Calculated properties

La4BiAs2Se (P2/m), W at the Bi position, 1 of 4 replaced
functional: HSE06
average DOS within approximately ±0.4 eV of the Fermi level: 0.188 states/eV per atom

Zr6Al2P (P31m)
functional: MS1
average DOS within approximately ±0.4 eV of the Fermi level: 0.955 states/eV per atom

Ti (P6/mmm), substitutional Mn impurity (11-fold site), 1 of 36 replaced
functional: r²SCAN
average DOS within approximately ±0.4 eV of the Fermi level: 1.057 states/eV per atom

CrRh2Se4 (P-1), neutral Se vacancy (4-fold site), 28-atom cell
functional: r2SCAN+rVV10
average DOS within approximately ±0.4 eV of the Fermi level: 0.379 states/eV per atom
degree of spin polarisation around EF: -6.17 %
total spin magnetic moment of the cell: 0.469 Bohr magnetons
largest atomic spin magnetic moment: 3.446 Bohr magnetons